Computed values

HSE predicts that interstitial O near the interface of amorphous HfO2 on amorphous In3GaZn2O8 (1.0 Å into the amorphous HfO2 from interface 1, bonded to 1 In + 2 O at charge +2, bonded to 1 Hf + 1 In + 1 Zn at charge -2) (remark: one site in one model; the glass itself may hold the carrier; this method missed its lab check) has an E$_{t}$ − E$_{v}$ (0/-2), a-In$_{3}$GaZn$_{2}$O$_{8}$ of 1.60 eV, an E$_{CBM}$(a-In$_{3}$GaZn$_{2}$O$_{8}$) − ε(0/-2) of 0.67 eV, an E$_{t}$ − E$_{v}$ (0/-2), a-HfO$_{2}$ of 2.02 eV and an E$_{CBM}$(a-HfO$_{2}$) − ε(0/-2) of 3.53 eV.
r²SCAN predicts that the Frank partial of interstitial type in C (space group Fd-3m) (Burgers vector 1/3⟨111⟩, line along ⟨110⟩, fault plane (111), core structure: 5/7 ring, with every atom fourfold, dipole array with cores 13 Å apart) (remark: not checked against measurements) has a minimum bond angle in the dislocation core of 94 °, a widest bond angle at the dislocation core of 130 °, a minimum relative change in atomic Voronoi volume at the dislocation core, relative to bulk of -14.4 % and a max. ΔV/V$_{bulk}$ of the atomic Voronoi cells at the core of 18.4 %.
optB88-vdW//r2SCAN+rVV10 gives the reaction N-H* + Ru(EtCp)(dmpd) → N-Ru(dmpd)* + EtCpH (Ru(EtCp)(dmpd) = (2,4-dimethylpentadienyl)(ethylcyclopentadienyl)ruthenium) at a full inhibitor layer of acetic acid (bound by AcOH + NH2* → C2H3O2* + NH3; 4.3 per nm²), less one molecule per cell, on a-Si$_{3}$N$_{4}$ with 4.3 NH$_{2}$/nm² and 4.3 NH/nm² (1.16 nm² cell) (remark: not checked against measurements; a spectator ligand has slipped on or left its metal; its edge-sharing tetrahedra may be unusually reactive; one patch of a glass that a learned potential made; the slab has a lower form) an energy of the transition state with respect to the separated reactants of 1.68 eV, an activation energy E$_{a}$ referenced to the adsorbed state of 2.94 eV, a change in transition-state energy on inhibition, inhibited minus uninhibited, most favourable site on each surface of 0.85 eV and a reaction energy with the products still adsorbed, referenced to the separated reactants of 1.20 eV.
PBE0-D3(BJ) gives the gas-phase reaction Ge2H6 + HF → GeH3F + GeH4 a magnitude of the imaginary frequency at the transition state of 1008 cm⁻¹, a F-H distance of the breaking bond at the TS of 1.145 Å, a R(Ge-Ge) at the transition state, bond breaking of 2.862 Å, a R$_{TS}$(Ge-H) for bond formation of 1.862 Å and a R$_{TS}$(Ge-F) for bond formation of 2.063 Å.
r2SCAN on r2SCAN+rVV10 geometries gives a surface Ru atom (bonded to 6 Al and 4 Ru, and to Cl of the adsorbate; 0.1 Å above the adsorbate-free surface's top heavy atom; one of 4 alike) beside intact adsorbed ZrCl4 on clean RuAl(110) (coverage 1.00 per nm²) a Bader charge on Ru in the ground state of -1.52 e, a q$_{Bader}$(Ru) with the core hole (hole charge included) of -1.39 e and a range of initial-state Ru 3d5/2 core-level shifts among like atoms (max − min) of 0.14 eV.
optB88-vdW//rev-vdW-DF2 gives CH$_{3}$N(CH$_{2}$)CH$_{2}$CN(CH$_{3}$)CH$_{3}$ on Ni(111) (remark: the same calculation in rev-vdW-DF2 missed its lab check) a formation energy w.r.t. CH$_{4}$(g) + NH$_{3}$(g) + H$_{2}$(g) of 5.12 eV.
scalar-relativistic ωB97M-V predicts that an isolated neutral Ca–Ag atom pair (lowest electronic state found, classical scattering by the repulsive part of the potential, by centre-of-mass energy) (remark: not checked against measurements) has a σ$_{MT}$(E = 100 eV) of 4.09 Å², a σ$_{MT}$(E = 300 eV) of 2.49 Å², a σ$_{MT}$(E = 1000 eV) of 1.36 Å² and a σ$_{MT}$(E = 3000 eV) of 0.683 Å².
ωB97M-V without VV10//ωB97X-D3(BJ) predicts that gaseous GeH2Cl (name: chlorogermyl radical) has a μ$_{tot}$ of 1.87 D.
PBE0-D3(BJ) gives the gas-phase reaction HfCp2Cl2 + H2O → HfCpCl2(OH) + CpH (remark: not checked against measurements; the barrier from the reactants' complex may be much higher) an enthalpy of activation at 298 K (one step, relative to separated reactants) of 74.1 kJ mol⁻¹ and an Eyring activation entropy of one step at 298 K and 1 bar, with separated reactants as reference of -146 J/(mol K).
HSE predicts that N-decorated O vacancy near the interface of amorphous SiO$_{2}$ on amorphous InGaZnO$_{4}$ (interface model 2) (1.3 Å into the amorphous InGaZnO4 from interface 2) (remark: one site in one model) has a total spin magnetic moment (q = +2) of 1 μ_B, a closest-neighbor bond length of the N atom, to O, charge state +2 of 1.341 Å, an IAO charge of the N atom, charge state +2 of -0.42 e and a highest Hirshfeld atomic spin density, on N, q = +2 of 0.66 μ_B.
HISS predicts that F_i defect in amorphous In-Ga-Zn oxide, cation ratio In:Ga:Zn = 1:4:1 (at a site where it rests at charge -1 as a fluoride ion, with F bonded to Ga at 1.84 Å, Zn at 2.44 Å, Fermi level at the conduction band minimum, against ½F2) (remark: a learned potential made the glass; not checked against measurements; one site in one model) has a formation energy of the defect in the -1 charge state of -4.65 eV.
r2SCAN+rVV10 predicts that wurtzite AlN with Mg on 8.33% of the cation sites and Ti on 8.33% of the cation sites ((0001) film at -2% biaxial strain, one quasi-random Al40Mg4Ti4N48 cell) has a mean in-plane Born effective charge of N (plane normal to c) of -2.58 e and a mean Born dynamical charge of N along [0001] or [001] (c axis) of -2.75 e.
PBEsol ΔSCF on r2SCAN+rVV10 geometries gives a Cl atom (bonded to 3 Mo of the surface; one of 4 alike) of reacted MoCl5 (split into ClMo (on Mo) and 4 × Cl (on Mo)) on uncovered (110) face of molybdenum (coverage 0.89 per nm²) (remark: its lab check passed, but had no case like this; other products may be lower) an E$_{B}$(Cl 2p3/2) (E$_{F}$ = 0, calibrated to one experimental line) of 199.45 eV.
binary-encounter-Bethe (BEB) theory on Hartree-Fock orbitals with an ωB97M-V threshold predicts that gaseous Cu(thd) (name: (2,2,6,6-tetramethyl-3,5-heptanedionato)copper) (remark: not checked against measurements; its ionization threshold is unsure; Hartree-Fock's electronic state may differ from DFT's) has a peak electron-impact TICS of 30.2 Å² and an electron kinetic energy at the ionisation cross-section peak (E$_{peak}$) of 89 eV.
rev-vdW-DF2 predicts that RuO(PhEt) adsorbed on Ru(10-15) (PhEt: ethylbenzene) has a q$_{Bader}$(ads) of -0.84 e, a work function change upon adsorption at one adsorbate per 1.69 nm² of -0.60 eV and a highest harmonic vibrational frequency of the adsorbate of 3059 cm⁻¹.
rev-vdW-DF2 gives Si2H6 adsorbed on Si-terminated NbSi2(10-12) (remark: some starts fell apart, so it may be short-lived) a ΔE$_{ZPE}$ upon adsorption of -0.03 eV, a q$_{Bader}$(ads) of -0.51 e, a work function change upon adsorption at one adsorbate per 1.53 nm² of -0.12 eV and a highest harmonic vibrational frequency of the adsorbate of 2152 cm⁻¹.
r2SCAN+rVV10 on rescaled rev-vdW-DF2 geometries gives F in place of one Si atom 3.1 Å below the Ni-terminated δ-Ni2Si(100) surface (axes b < a < c) (remark: the same calculation in rev-vdW-DF2 missed its lab check on pure metals) a segregation energy ΔE$_{seg}$ referenced to a like site 3.5 Å beneath the surface (negative values favour this site) of 0.19 eV.
transition-state theory on CCSD(T)//PBE0-D3(BJ) predicts that the gas-phase reaction SiH3(NMe2) + H2O → SiH2(NMe2)(OH) + H2 (remark: not checked against measurements; the barrier from the reactants' complex may be much higher) has a log10 of the pseudo-first-order rate constant in s⁻¹ at 100 Pa of co-reactant and 200 °C of -13.0, a log10 of the pseudo-first-order rate constant in s⁻¹ at 100 Pa of co-reactant and 300 °C of -10.4 and a log10 of the pseudo-first-order rate constant in s⁻¹ at 100 Pa of co-reactant and 400 °C of -8.5.
HSE06 at r2SCAN's lattice predicts that the Mg–H complex (Mg$_{\mathrm{Hf}}$–H$_{\mathrm{i}}$) in ordered Hf$_{0.5}$Zr$_{0.5}$O$_{2}$ (space group Pc, #7) (polar orthorhombic phase, Hf and Zr in alternate (001) planes, charge -1, C1 symmetry) has a H–O bond length at the defect of 0.966 Å and a H···O distance from the defect H atom to the nearest acceptor it points toward of 2.067 Å.
a collision-limit estimate on ωB97M(2)//PBE0-D3(BJ) gives the gas-phase reaction ZrCp2Cl2 → ZrCp2Cl + Cl (remark: not checked against measurements) an upper bound on log10(k∞/s⁻¹) at 200 °C of -29.9, an upper bound on log10(k∞/s⁻¹) at 300 °C of -21.7 and an upper bound on log10(k∞/s⁻¹) at 400 °C of -15.9.
HSE06 on r2SCAN geometries gives a Zn atom (bonded to 3 O and 1 H; to 4 O without the defect; 1.74 Å from the defect) at an O vacancy holding one H (charge +1; as H on metal; the missing O was bonded to 1 Ga and 2 Zn; nearest metals Zn at 1.9 Å, Ga at 1.9 Å, Zn at 2.3 Å, Zn at 3.5 Å and In at 3.6 Å) in amorphous In-Ga-Zn oxide (In:Ga:Zn = 1:1:4) (remark: such values missed their lab check; a learned potential made the glass) an electric quadrupole interaction constant C_Q(⁶⁷Zn) of 12.9 MHz.
HSE06 ΔSCF on r2SCAN geometries predicts that the O atom (of those within 4 Å) whose 1s level changes most at an O vacancy holding two H (charge 0) in melt-quenched amorphous InGaZnO$_{4}$ (quench rate 270 K/ps) (remark: not checked against measurements; a learned potential made the glass; some sites include a lasting rearrangement of the glass) has a mean O 1s core-level binding-energy shift over 8 sites (relative to the O mean in the defect-free film) of 0.18 eV, a lowest O 1s core-level shift among 8 sites, relative to the mean O 1s binding energy of the defect-free film of -0.78 eV, a highest O 1s core-level shift among 8 sites, relative to the mean O 1s binding energy of the defect-free film of 0.65 eV and an O 1s ΔBE spread (1σ over 8 sites) of 0.48 eV.
CCSD(T)//ωB97X-D3(BJ) gives gaseous PdBr (name: palladium monobromide) (remark: not checked against measurements; includes a large, rough spin-orbit shift) a VIE of 9.30 eV and an adiabatic ionization energy (AIE) of 9.29 eV.
r2SCAN+rVV10 predicts that one neon atom on defect-free free-standing hexagonal bilayer SiO$_{2}$ (remark: r2SCAN+rVV10 missed its lab check on the few such cases measured) has a transition-state energy E$_{TS}$ for crossing the membrane, relative to the free gas of 0.107 eV, an E(physisorbed system) − E(clean surface) − E(free adsorbate) of -0.086 eV, an energy at the in-pore minimum relative to the free gas of -0.178 eV, a permeation barrier from the physisorbed state of 0.194 eV and an energy barrier from the in-pore well to the highest point of the permeation path of 0.285 eV.
rev-vdW-DF2 gives the band of the antisymmetric C-H stretch of CH3 bonded to N (the lower in wavenumber of 2 such; 3 modes per cell) at the reacting site before the step O-H* + O-Hf(NEtMe)3* → (O)2Hf(NEtMe)2* + HNEtMe (earlier: Hf(NEtMe)4 binds at O-H and loses NEtMe as HNEtMe) on SiO$_{2}$ (amorphous, surface OH: 4.1 nm⁻²) (1.5 nm² cell) (remark: not checked against measurements; one small patch, and a learned potential made the glass) an infrared intensity per cell for polarization perpendicular to the surface of 2.0 km/mol.
HSE predicts that a Ge atom (bonded to 4 Si at 2.37 to 2.40 Å; 2.2 Å into the Si0.75Ge0.25 from the interface) in a stack of film of SiO$_{2}$ on (001) Si$_{0.75}$Ge$_{0.25}$ fully strained to Si (remark: one small model of the interface; the alloy is an ordered stand-in) has a ground-state Ge partial charge from intrinsic atomic orbitals of -0.21 e.
ωB97M-V/SMD//B3LYP-D4 predicts that Ge-Sn bond oxidation in an aqueous medium with HO$_{2}$⁻ as the oxidant (GeSn represented by a GeF$_{3}$-SnH$_{3}$ cluster) (3 further explicit waters, etchant at 1 mol/L) (remark: this method missed its lab check) has an E$_{elec}$(RC) rel. to isolated reactants of 5.2 kJ mol⁻¹ and an electronic energy ΔE of the product complex referenced to the free reactants of -485.9 kJ mol⁻¹.
PBEsol ΔSCF on r2SCAN+rVV10 geometries predicts that a Mo atom (bonded to 6 F, and to Ni of the surface) of intact adsorbed MoF6 on clean NiAl(110) (coverage 1.08 per nm²) (remark: not checked against measurements; partly dissociated, with a bond stretched by over 18%; about the mean of a spin-split line; less sure for a transition metal in a compound) has a Mo 3d5/2 BE shift from Mo with 6 bonded F neighbors in MoF$_{6}$ vapor (WF of the adsorbate-free surface added) of -8.16 eV.
LAK on r2SCAN geometries gives GaAs (space group F-43m) doped with 6.9×10²⁰ cm⁻³ S occupying 3.12% of the As sublattice (periodic array of neutral dopants, at the undoped r2SCAN lattice, no spin-orbit coupling) (remark: the same calculation in HSE06 missed its lab check; the sampled k-points may miss some valleys) a Fermi level position with respect to the valence band edge (E$_{F}$ − E$_{v}$) of 1.933 eV, an energy upshift ΔE of the fundamental absorption edge of 0.570 eV, an electron conductivity effective mass of 0.228 m_0 and an intraband plasma frequency of 2.04 eV.
PBE0-D4//rev-vdW-DF2 predicts that the sublimation 1/2 In2(C7H8NO)2(Me)4(s) → InC9H14NO(g) (C7H8NO has SMILES CC([O-])c1ccccn1) (molecular crystal, space group P2/c, 2 formula units per primitive cell, hypothetical packing copied from the Ga analogue) (remark: the same calculation in rev-vdW-DF2 missed its lab check on differences between like compounds) has a static sublimation energy without vibrational contributions of 144.8 kJ mol⁻¹ and an enthalpy of sublimation at 298 K, estimated as the static sublimation energy minus 2RT of 139.8 kJ mol⁻¹.
HSE06-D3(BJ)//r2SCAN+rVV10 predicts that the etch step (*Ge)SiF3 + HF(g) → *GeH + SiF4(g) (HF breaking the last Si-Ge back bond; once the site has reacted with 2 HF) on 2×1-reconstructed Si$_{0.5}$Ge$_{0.5}$(100) surface, one H per dimer atom (at a site where one Si atom starts bonded to F at 1.58, F at 1.59, F at 1.59, Ge at 2.37 Å, 1.22 nm² cell) (remark: not checked against measurements; one random arrangement of the alloy) has a binding energy of the reactant on the surface before reaction (negative if bound) of -0.23 eV, an overall reaction energy, separated reactants to separated products of -1.13 eV, an energy of the adsorbed products relative to the separated reactants, before desorption of -1.44 eV and an energy to desorb the gaseous product of 0.31 eV.
HSE predicts that substrate-free 1L-GaS with one adsorbed O atom (remark: the same atoms are lower as another defect; not checked against measurements) has a binding energy of the free neutral atom to the sheet (positive if bound) of 2.77 eV.